ScInBN3 (space group P-3m1) by GGA-PBEsol (remark: doubtful) => density of states within about 0.4 eV of the Fermi level 0.195 states/eV per atom
HfSi3C4 (space group Pm), at 3 GPa by GGA-PBEsol => density of states within about 0.2 eV of the Fermi level 0.231 states/eV per atom
Zn3S2Se (space group Cm), -2.4% uniaxial strain along [100] by r²SCAN => lattice constant a 14.03 Å, lattice constant b 3.891 Å, lattice constant c 9.320 Å, density 4.602 g/cm³, mean distance to the nearest neighbour 2.340 Å, shortest distance from Se to its first shell of neighbours 2.408 Å
WVN2 (space group P4/mmm) by MACE-MPA-0 (machine-learned potential) => volume 9.3 Å³/atom
ZrNbO4 (space group P-4m2) by SCAN => density of states within about 0.2 eV of the Fermi level 0.650 states/eV per atom
Hf2V2CN3 (space group C2/m) by r²SCAN => volume 10.4 Å³/atom
ordered Na0.5Li0.5Cl (space group P4/mmm), -3% biaxial strain in the (001) plane by GGA-PBE => calculated smallest direct gap 5.587 eV
YNbNiZn (space group Pm) by r²SCAN => density of states within about 0.2 eV of the Fermi level 0.945 states/eV per atom, mean Fermi velocity 2.038 10⁵ m/s
Ti3NiSi4 (space group Pm), +0.75% uniaxial strain along [001] by GGA-PBE => lattice constant a 4.960 Å, lattice constant b 3.811 Å, lattice constant c 6.155 Å, density 4.580 g/cm³, mean distance to the nearest neighbour 2.436 Å, shortest distance from Ti to its first shell of neighbours 2.494 Å
SnSiGeO6 (space group P1), +2.4% biaxial strain in the (010) plane by GGA-PBEsol => volume 14.7 Å³/atom
ordered Al0.5Ga0.5P (space group P3m1) by r2SCAN+rVV10 => energy of formation -0.61 eV/atom
VN (space group P6_3/mmc), +1% biaxial strain in the (0001) plane by PET-OMat-S (machine-learned potential) => lowest optical phonon at the zone centre (negative if imaginary) 240.7 cm⁻¹
AgScO2 (space group P3m1) by MACE-MPA-0 (machine-learned potential) (remark: doubtful: the cell is unstable against strain in DFT) => elastic constant C44 7.68 GPa
Pd3In3Sn2 (space group R3m) by r²SCAN => calculated band gap 0.00 eV
AlB5N5P (space group P3m1) by optB88-vdW => density of states within about 0.4 eV of the Fermi level 0.133 states/eV per atom
Ni2Cu5 (space group C2/m), +2.4% biaxial strain in the (001) plane by CHGNet 0.3.0 (machine-learned potential) => volume 11.6 Å³/atom
Fe2Co3Ni3 (space group P-4m2), +2.25% biaxial strain in the (001) plane, other dimensions held by MEAM (force field) => energy relative to the unstrained cell 14.73 meV/atom, mean in-plane stress, positive in tension 8.768 GPa
MnFeCo3Pt3 (space group R-3m), on the lattice of MnFeCo3Ni3 by GGA-PBEsol => mean distance to the nearest neighbour 2.461 Å, mean distance from the Pt site to its 12 nearest neighbours 2.469 Å
V6AlSb (space group Pm-3) by WC => density of states within about 0.2 eV of the Fermi level 1.507 states/eV per atom
PbSeO3 (space group P21/m), +0.5% uniaxial strain along [100] by rev-vdW-DF2 => hole mass (harmonic mean over directions) 2.048 m_e, energy relative to the unstrained cell 0.049 meV/atom, uniaxial stress, positive in tension 0.314 GPa
Al2PCl (space group P-6m2) by LDA => calculated smallest direct gap 0.771 eV
KScTi2O6 (space group P4/mmm), on the lattice of KScNb2O6 by r²SCAN => calculated smallest direct gap 2.122 eV
SrZrN2 (space group R-3m) by HSE06@PBE => calculated band gap 1.32 eV
SnSSe (space group P2/m) by PBE+D3(BJ) (remark: without LO-TO splitting) => top optical phonon 303 cm-1